DFT results

crystal & case & method & remark & result \\
\hline
unmodified cobalt (0001) & ordered monolayer of the alkyne C8H6 (R-C≡CH → RCC* + ½ H2, R = phenyl), 4.76 molecules per nm², 2 per cell & r²SCAN+rVV10 on rev-vdW-DF2 geometries & not checked against measurements & per-molecule reaction energy ΔEr (from the uncoated surface and gaseous reactant, ΔEr < 0 favorable) -2.28 eV; bare-substrate work function 5.14 eV \\
bare β-Ga2O3(010) & ordered monolayer of the thiol C18H38S (R-SH → RS* + H*, R = octadecyl, H* on a surface anion), 1.46 molecules per nm², 1 per cell & BEEF-vdW on rev-vdW-DF2 geometries & not checked against measurements; the uncoated surface has a lower, rebuilt form; includes a rearrangement of the surface & per-molecule reaction energy ΔEr (from the uncoated surface and gaseous reactant, ΔEr < 0 favorable) -3.81 eV \\
bare rutile GeO2(110) & ordered monolayer of the sulfonic acid C10H5F17O3S (R-SO3H → RSO3* + H*, R = 1H,1H,2H,2H-perfluorodecyl, H* on a surface anion), 2.8 molecules per nm², 1 per cell & rev-vdW-DF2 & not checked against measurements; sensitive to the slab's thickness & per-molecule reaction energy ΔEr (from the uncoated surface and gaseous reactant, ΔEr < 0 favorable) -2.96 eV; reaction energy per unit area relative to the uncoated surface and gas-phase molecules (negative = favorable) -8.3 eV/nm² \\
pristine Cu2O(111) & ordered monolayer of the carboxylic acid C12H25NO2 (R-COOH → RCOO* + H*, R = 11-aminoundecyl, H* on a surface anion), 4.84 molecules per nm², 3 per cell & r²SCAN+rVV10 on rev-vdW-DF2 geometries & not checked against measurements; a non-stoichiometric surface may be more stable; not every molecule is bonded to the surface; protons moved, so the layer isn't quite the equation's product; includes a rearrangement of the surface & per-molecule reaction energy ΔEr (from the uncoated surface and gaseous reactant, ΔEr < 0 favorable) -2.35 eV \\